- CoPtNi2 in #123, Fe_Ni defect, 25% Fe doping: DFT (r2SCAN) density of states within about 0.4 eV of the Fermi level 0.861 states/eV per atom, spin polarisation near the Fermi level -68.05 %, net spin moment of the cell 10.06 μB, largest spin moment on one atom 3.134 μB
- Cu2AsO4 in #141: DFT (r2SCAN) density of states within about 0.4 eV of the Fermi level 0.297 states/eV per atom, spin polarisation near the Fermi level -99.01 %, largest spin moment on one atom 0.391 μB
- HfNbCoSi2 in #12, Zn_Si defect (next to 3 Co, 4 Hf, 1 Nb and 1 Si), site fraction 1/12: HSE12s density of states within about 0.4 eV of the Fermi level 0.376 states/eV per atom
- Ti3Ga2O in P4132, Hg substituting for Ga, 1 in 8: OFR2 density of states within about 0.4 eV of the Fermi level 0.531 states/eV per atom
- Ti4SnN2O in #38: DFT (r2SCAN) density of states within about 0.4 eV of the Fermi level 0.515 states/eV per atom
- NbMo11Al4 in #38, Ga_Al defect (next to 11 Mo and 1 Nb), site fraction 1/8: r2SCAN+rVV10 density of states within about 0.4 eV of the Fermi level 0.392 states/eV per atom
- Zr5TaC2N4 in #187, V_Ta⁰ defect, periodic cell with 48 atoms: r2SCAN-L density of states within about 0.4 eV of the Fermi level 0.264 states/eV per atom
- BaPtIrGe2 in #119: DFT (r2SCAN) density of states within about 0.4 eV of the Fermi level 0.395 states/eV per atom
- CaPd2GeSi in P4/nmm: HISS density of states within about 0.4 eV of the Fermi level 0.353 states/eV per atom
- LaSc3Al8 in #8, Hf_Sc defect (next to 12 Al, 3 La and 1 Sc), site fraction 1/9: rev-vdW-DF2 density of states within about 0.4 eV of the Fermi level 0.576 states/eV per atom
- Mg3AgCu2 in #123: HISS density of states within about 0.4 eV of the Fermi level 0.248 states/eV per atom
- C15 TiCo2: r2SCAN+SOC density of states within about 0.4 eV of the Fermi level 1.325 states/eV per atom
- YScPt2 in #11, Ag_Pt defect (10-fold site), site fraction 1/16: hybrid DFT (HSE06) density of states within about 0.4 eV of the Fermi level 0.427 states/eV per atom
- Sn3Si5Ge8 in R3m, P substituting for Ge (site 4 of 8), 12.5% P: DFT (r2SCAN) density of states within about 0.4 eV of the Fermi level 0.105 states/eV per atom
- CuBi4Te7 in #164, Sn_Bi defect (site 2 of 2), site fraction 1/12: HSE06+D3(BJ) density of states within about 0.4 eV of the Fermi level 0.384 states/eV per atom
- Zr3PtN in #63: HSE03 density of states within about 0.4 eV of the Fermi level 0.460 states/eV per atom